formula; system; theory; remark; average initial-state W 4f chemical shift from the mean binding energy in the electrode interior [eV]; minimum initial-state W 4f binding energy minus the mean value inside the electrode [eV]; highest initial-state W 4f chemical shift referenced to the mean peak position inside the electrode [eV]
a-Al2O3 with W(110) top and bottom electrodes; model's 4 W atoms bonded to eight W and one O in the electrode in a stack; PBEsol on r2SCAN geometries; "atoms' shifts narrowly missed their lab check; one small model of the interface; the stack has a lower, rebuilt form"; -0.02; -0.14; 0.14